Simulation summary

[DFT-r2SCAN] triclinic KNaAg2Zn2Si2O8 in P1, triclinic: density = 4.66 g/cm³, energy above competing phases = 34 meV/atom, cohesive energy = 4.63 eV/atom
[DFT-r2SCAN] trigonal Rh7PdZn6Te in P3m1, trigonal: density = 10.63 g/cm³, energy above competing phases = 76 meV/atom, cohesive energy = 3.91 eV/atom, states at Fermi level = 0.67 per eV per atom